First-principles data

1. KLi<sub>2</sub>Sb (Pmmn): HSE06 hybrid DFT computed minimum direct band gap 1.463 eV, hole conductivity effective mass (directional harmonic mean) 0.366 m_e
2. VMnGa (I4mm), +0.75% uniaxial strain along [001]: PET-OMat-S (machine-learned potential) energy relative to the unstrained structure 0.267 meV/atom, stress along the uniaxial loading direction (positive for tension) 0.918 GPa
3. NbMo<sub>2</sub> (Cmcm): DFT (PBEsol) cell volume per atom 16.0 Å³/atom
4. Nb<sub>2</sub>H (C2/m): r²SCAN+SOC (remark: doubtful: it includes the strain energy of another functional's geometry) formation energy -0.16 eV per atom
5. Cs<sub>2</sub>ThAu<sub>2</sub>Se<sub>4</sub> (C2/m): PET-MAD-S 1.6 (machine-learned potential) formation energy -1.26 eV per atom
6. ordered Cd<sub>0.25</sub>Hg<sub>0.75</sub>Te<sub>0.25</sub>S<sub>0.25</sub>Se<sub>0.5</sub> (Amm2): r2SCAN meta-GGA formation energy -0.32 eV per atom
7. ZnHgSe2 (Cm): r2SCAN meta-GGA cell volume per atom 26.0 Å³/atom
8. ordered Mg<sub>0.5</sub>Cd<sub>0.25</sub>Zn<sub>0.25</sub>Se (Cm), (001)-plane biaxial strain: -0.8%: HSE06 hybrid DFT computed E<sub>g</sub> 2.60 eV